Simulation summary

| Crystal | Space group | System | Theory | Remark | Result |
|---|---|---|---|---|---|
| MgPd7Sb2As2 | C2/m | P substituting for As, 1 in 8 | TM | - | density of states within about 0.4 eV of the Fermi energy 0.444 states/eV per atom |
| Al1 Ga1 Ni4 Sc1 Ti1 | Imm2, No. 44 | - | rMS-RPBEl | - | density of states within about 0.4 eV of the Fermi energy 0.681 states/eV per atom |
| Pt5 Rh6 Ta1 | Cmmm, No. 65 | neutral point defect V_Pt (site 2 of 3), 36-atom cell | DFT-PBEsol | - | density of states within about 0.4 eV of the Fermi energy 1.152 states/eV per atom |
| C8 Hf1 Ta7 | P2/m, No. 10 | - | DFT (LDA) | - | density of states within about 0.4 eV of the Fermi energy 0.302 states/eV per atom |
| Ge1 Si5 Sn6 | Pm, No. 6 | - | HSE12 | - | density of states within about 0.4 eV of the Fermi energy 0.018 states/eV per atom |
| SnGe11 | P1 | As substituting for Ge (site 9 of 11), 1 in 33 | optPBE-vdW | - | density of states within about 0.4 eV of the Fermi energy 0.144 states/eV per atom |
| Nb8 Pd1 | I4/mmm, No. 139 | neutral point defect Pd_Nb (8-fold site), 27-atom cell | DFT-PBEsol | - | density of states within about 0.4 eV of the Fermi energy 0.953 states/eV per atom |
| Bi1 F6 Ni1 | R-3, No. 148 | point defect Ge_Bi, 1 in 4 | HSE12s | doubtful: it relaxed to a cell whose proportions differ from the given one's by over 8% | density of states within about 0.4 eV of the Fermi energy 0.017 states/eV per atom; total magnetic moment per cell 5 Bohr magnetons; maximum atom-resolved spin moment 1.802 Bohr magnetons |